Simulation summary

Q: What does HSE06 hybrid DFT give for Ru2Sb3 in R-3c, rhombohedral?
A: The volume per atom is 21 Å³/atom.

Task: estimate the PET-OMat-S (machine-learned potential) result for AgCu2S2O10 in C2/m, monoclinic.
Answer: volume per atom 14 Å³/atom

Task: estimate the r2SCAN+rVV10 result for Y4RuNi3 in I4/mmm, tetragonal (I4/mmm ordering, 50% unlike pairs).
Answer: volume per atom 19 Å³/atom

Q: What does BEEF-vdW give for TiNiSi2 in Pmn2_1, orthorhombic?
A: The volume per atom is 13 Å³/atom.

Q: What does DFT (PBEsol) give for NaGaTe2 in R-3m, rhombohedral?
A: The volume per atom is 27 Å³/atom.

Q: What does CHGNet 0.3.0 (machine-learned potential) give for FeCo4Mn8 in C2/m, monoclinic (at p = 8 GPa)?
A: The volume per atom is 10 Å³/atom.

Task: estimate the PET-OMat-S (machine-learned potential) result for CoPtCuAl5 in P4mm, tetragonal.
Answer: volume per atom 14 Å³/atom

Q: What does MACE-MPA-0 (machine-learned potential) give for PdAgCuSe4 in Imma (remark: doubtful: it relaxed to a cell whose proportions differ from the given one's by over 8%)?
A: The volume per atom is 22 Å³/atom.

Q: What does DFT (PBEsol) give for WCo2Pt in P4/mmm?
A: The volume per atom is 13 Å³/atom.

Q: What does rev-vdW-DF2 give for TiSnS2Se2 in P-3m1, trigonal?
A: The volume per atom is 22 Å³/atom.

Task: estimate the DFT (PBEsol) result for PbIn2SnO6 in R-3, rhombohedral (at p = 3 GPa).
Answer: volume per atom 15 Å³/atom

Q: What does PET-OMat-S (machine-learned potential) give for Mn2CoIn in F-43m, cubic (under biaxial strain of +1.2% in the (001) plane)?
A: The volume per atom is 15 Å³/atom.